Computed values

- As2Se3 glass, reaction As-As + H2 → As-H + H-As of one molecule with one As-As bond, at one 2.54 Å bond picked for a low transition state, with the attacked As bonded to 2 Se and 1 As, and the leaving As to 2 Se and 1 As at angles of 84° and 99° to the bond: r2SCAN+rVV10 (remark: not checked against measurements; a learned potential made the glass) energy of the molecule beside the bond before it reacts (relative to the free gas and the empty glass) -0.03 eV
- polar orthorhombic (Pca21) ZrO2 with Lu on 6.25% of the cation sites and compensating vacancies on 1.56% of the O sites, (111) film at 0% biaxial strain, one quasi-random Zr30Lu2O63 cell, uniform polarization reversal through the tetragonal structure: HSE06 on r2SCAN+rVV10 geometries (remark: not checked against measurements) switching barrier 31.3 meV per formula unit
- reaction Zr(CH3)2* + H* → Zr(CH3)* + CH4* on Si-terminated ZrSi2(021) (axes c < a < b): harmonic transition-state theory on optB88-vdW//rev-vdW-DF2 (remark: the same calculation in rev-vdW-DF2 missed its lab check on barriers; the saddle is only one stage's, and another may be higher; DFT didn't follow the whole path) log10 of the forward rate constant in s⁻¹ (200 °C, per site at unit coverages) 1.7, log10 of the forward rate constant in s⁻¹ (300 °C, per site at unit coverages) 3.8, log10 of the forward rate constant in s⁻¹ (400 °C, per site at unit coverages) 5.3, log10 of the backward rate constant in s⁻¹ (300 °C, per site at unit coverages) 1.8
- perovskite SrTiO3 with 5 Ti replaced by Sn in a supercell of 8 formula units, one quasi-random cell, stress-free, space group P1, pseudocubic axes a ≤ b ≤ c: r2SCAN+rVV10 (remark: this method missed its lab check; the cell is polar, so this may be a frozen ferroelectric's response; its symmetry isn't settled; omits the quantum motion that keeps real SrTiO3 non-polar) soft-mode share of the ionic permittivity along a 0.19, soft-mode share of the ionic permittivity along c 0.14